First-principles data

crystal; symmetry; case; method; result
Ca2LaYGa4Ge4; C2/m; -; DFT-LDA; DOS near EF (about ±0.4 eV) 0.349 states/eV per atom
Ba₄Ga₃Ge; #25; neutral V_Ba (next to 8 Ba, 3 Ga and 4 Ge), 32-atom cell; GGA-PBEsol; DOS near EF (about ±0.4 eV) 0.886 states/eV per atom
PtSi; -; (101) film, about 8 Å thick, with Co for the outermost Pt; r2SCAN meta-GGA; DOS near EF (about ±0.2 eV) 0.522 states/eV per atom
La₄GeTe₃; #65; -; GGA-PBEsol; DOS near EF (about ±0.4 eV) 0.469 states/eV per atom
Pd₅AgSi; #123; Ni_Pd (12-fold site), 1 in 20; SevenNet-l3i5 (machine-learned potential); substitution energy E_sub 0.74 eV
Rb₃BiF₆; #146; -; DSH; "calculated largest gap near EF 9.195 eV; calculated occupied-unoccupied gap 9.195 eV"
Be₂Hf; #191; Ti_Hf, 1 in 12; HSE06 hybrid DFT; DOS near EF (about ±0.4 eV) 0.419 states/eV per atom
AuAg5Zn6; Cmmm; -; HSE06 hybrid DFT; DOS near EF (about ±0.4 eV) 0.210 states/eV per atom
Y2NiAl4Si2; I4/mmm; -; TM; DOS near EF (about ±0.4 eV) 0.333 states/eV per atom
WMn₂Si; #225; (110) facet, 4.1 Å film; r²SCAN+SOC; magnetization M 1.00 μB/atom
Mg₂SeTe; #166; -; GGA-PBEsol; calculated band gap Eg 0.48 eV
Zr₅AlC₂; #187; -; DFT-LDA; DOS near EF (about ±0.4 eV) 0.605 states/eV per atom
Al; #139; In_Al, 1 in 36; TPSS; DOS near EF (about ±0.4 eV) 0.379 states/eV per atom
CsRbAgP; #40; -; r2SCAN meta-GGA; bulk modulus K 21 GPa
HfZr3N4; P-6m2; Nb substituting for Hf, 1 in 4; r²SCAN+SOC; DOS near EF (about ±0.4 eV) 0.272 states/eV per atom
Mg3Ir2RhGa3; P-62m; (10-10) surface, 18.8 Å film; r2SCAN meta-GGA; work function 4.21 eV